Compound & Symmetry & System & Functional & Remark & Result \\
\hline
LaYO3 & P3m1 & under +2% of biaxial strain in the (0001) plane & PBEsol & - & a-axis lattice constant 3.855 Å; lattice parameter c 5.770 Å \\
niobium tungsten molybdenum sulfide Nb$_{2}$WMoS$_{8}$ & Pmm2 & Fe-for-Mo substitution, 1 of 4 replaced & SevenNet-0 (machine-learned potential) & doubtful: it includes the strain energy of another functional's geometry & substitution energy E$_{sub}$ 2.28 eV \\
(11$\bar{2}$0) L1₁-ordered PtCu surface & - & 9.6 Å slab & r2SCAN & - & work function 4.86 eV \\
Co-Ag compound Co$_{3}$Ag & I4/mmm & (100) slab, 5.5 Å slab & MACE-MPA-0 (machine-learned potential) & - & specific surface energy 1.76 J/m^2 \\
ruthenium iridium oxide Ru$_{3}$IrO$_{8}$ & C2/m & neutral O vacancy (site 3 of 3), simulation box of 24 atoms & PBE & - & density of states within about 0.4 eV of the Fermi energy 0.594 states/eV per atom \\
O4 Si1 Sn1 & Cmmm & - & optB86b-vdW & - & calculated maximum gap around the Fermi energy 1.868 eV; calculated E$_{LUMO}$ − E$_{HOMO}$ 1.868 eV \\
(100) bismuth oxysulfide surface & I4/mmm & 3.8 Å slab & PBEsol & - & E$_{vac}$ − E$_{CBM}$ 3.39 eV \\
wurtzite AlN & P63mc & neutral Al interstitial, under +1% of biaxial strain in the (0001) plane, 36-atom cell & PBEsol & doubtful & net spin magnetisation per cell 0.926 μ_B \\
Ag4BrCl3 & Pm-3m & - & SevenNet-0 (machine-learned potential) & - & mixing energy relative to AgBr and AgCl in the Fm$\bar{3}$m structure 0.984 meV per atom \\
(11$\bar{2}$0) Al1 As1 Bi1 Ga1 surface & R3m & 12.6 Å slab & LDA & - & E$_{vac}$ − E$_{CBM}$ 4.32 eV \\
As1 Ge2 P1 & - & atomically thin sheet & PBEsol & doubtful: it includes the strain energy of another functional's geometry & heat of formation 0.03 eV atom⁻¹ \\
(11$\bar{2}$0) Al1 Bi1 In1 Sb1 surface & R3m & 9.2 Å slab & SCAN & doubtful: it includes the strain energy of another functional's geometry & specific surface energy 0.48 J/m^2 \\
zirconium titanate & I$\bar{4}$m2 & In-for-Ti substitution, 1 of 5 replaced & PBE & - & a-axis lattice constant 3.955 Å; lattice parameter c 10.38 Å; mean distance between the dopant and its 6 nearest neighbours 2.158 Å; per-atom volume change ΔV/V$_{0}$ 3.023 % \\
magnesium zinc oxide MgZnO$_{2}$ & R$\bar{3}$m & neutral Zn vacancy, 32-atom supercell, elemental reference states & r²SCAN+D4 & - & E$_{f}$ 5.53 eV \\
4H-SiC & P63mc & neutral C-on-Si antisite (site 1 of 2), 32-atom cell, C-rich & PET-OMat-S (machine-learned potential) & - & E$_{f}$ 3.23 eV \\
rock-salt rubidium bromide & Fm$\bar{3}$m & neutral Rb self-interstitial, Br-rich case, periodic cell with 32 atoms & LDA & doubtful: it includes the strain energy of another functional's geometry & E$_{f}$ 5.47 eV \\